Simulation summary

Compound & Space group & System & Method & Remark & Change in harmonic wavenumber when the defect's boron-11 atom is replaced by boron-10 [cm^-1] \\
\hline
wurtzite GaN & P63mc & B on Ga's site next to interstitial F, charge 0, C1 but nearly Cs symmetry, local vibrational mode: the 5th highest of 7, in a phonon gap & r2SCAN & its lab check passed, but had no case like this & 3.6 \\